We ran r2SCAN+D3(BJ)-ATM on a neutral missing Se atom (V_Se) (site 1 of 2) in HgZn2SeTe2 (P1, #1) (relative to the pure elements, supercell of 24 atoms) and found that its defect formation energy is 2.08 eV.
When a neutral missing Zr atom (V_Zr) (next to 12 Cr and 4 Zr) in Zr3Cr8Al (P3m1, #156) (relative to the pure elements, supercell of 36 atoms) is calculated with HSE06 hybrid DFT (remark: doubtful: it includes the strain energy of another functional's geometry), the defect formation energy is 4.54 eV.